formula  space group  experiment  theory  result
AlAs with 20% InAs, doped with 10^20.4 cm⁻³ Be and 10^19.7 cm⁻³ Se, grown at 900 °C with anion share 0.65  -  -  VASP (PBEsol with hybrid band edges)  base-10 logarithm of the hole concentration per cm³ 18.88; acceptor energy level 0.0581 eV; compensating charge density (log10 of the value in cm⁻³) 19.94; supersaturation (μ − μ_sat) 0.108 eV
Sc-Pb compound ScPb  No. 225  -  r2SCAN+rVV10  theoretical density 7.95 g/cc; signed distance to the hull of all other phases (positive above) 216 meV atom⁻¹; cohesive energy (E_coh) 3.98 eV atom⁻¹; total DOS at the Fermi energy 0.88 per eV per atom
wurtzite aluminum nitride  -  formation enthalpy -318 kJ/mol (hexagonal, 298.15 K)  r2SCAN+rVV10  enthalpy of formation -1.68 eV atom⁻¹
Ba2HgO2Cl2  Cmce  -  r2SCAN meta-GGA  theoretical density 5.73 g/cc; signed distance to the hull of all other phases (positive above) 84 meV atom⁻¹; cohesive energy (E_coh) 4.08 eV atom⁻¹